| formula | space group | case | theory | remark | formation energy [eV] |
|---|---|---|---|---|---|
| ordered Sn0.5GeSi1.5N4 | Imm2 | neutral point defect V_Si (4-fold site), 28-atom supercell, referenced to the pure elements | DFT-PBEsol | doubtful: the cell, or its vacuum, may be too small for this result | 8.12 |
| Pd3CuO6 | R3 | neutral H interstitial, 40-atom cell, from the pure elements | DFT (LDA) | doubtful: it includes the strain energy of another functional's geometry | -0.73 |
| ordered Sc0.4Ga0.2Al0.4N | R3m | neutral point defect V_N (site 4 of 5), 40-atom supercell, referenced to the pure elements | DFT-PBEsol | - | 3.98 |
| Hf2Ti2VN5 | R-3m | neutral Hf-on-Ti antisite, 40-atom cell, from the pure elements | DFT-PBEsol | - | -0.08 |
| AsB2Ta3 | P63/mmc | neutral point defect V_As, 36-atom supercell, referenced to the pure elements | DFT-r2SCAN | - | 2.92 |
| MoNb14Ta | P4/mmm | neutral point defect Mo_Nb (site 4 of 5), 32-atom supercell, referenced to the pure elements | PET-OMAD-S (machine-learned potential) | - | -0.25 |
| Mo8Ru | I4/mmm | neutral Mo vacancy (next to 8 Mo), 27-atom cell, Ru-rich | DFT-r2SCAN | - | 2.72 |
| LiNiSO4F | P-1 | neutral S vacancy, 32-atom cell, from the pure elements | DFT-PBEsol | - | 8.86 |
| Bi2GeMnS6 | R3 | neutral point defect Mn_Bi (site 2 of 2), 30-atom supercell, referenced to the pure elements | rMS-RPBEl | not the ground state; doubtful: it includes the strain energy of another functional's geometry | -0.59 |
| CdMg2O7Zn4 | R3m | neutral point defect V_Zn (site 3 of 4), 42-atom supercell, referenced to the pure elements | DFT-PBEsol | - | 5.49 |
| GaN5Sc2Y2 | R3m | neutral point defect N_i, 30-atom supercell, referenced to the pure elements | PET-OMat-S+D3(BJ) (machine-learned potential) | - | 2.12 |
| Rb4TlF5 | I4 | neutral Tl vacancy, 40-atom cell, from the pure elements | r2SCAN+rVV10 | - | 2.27 |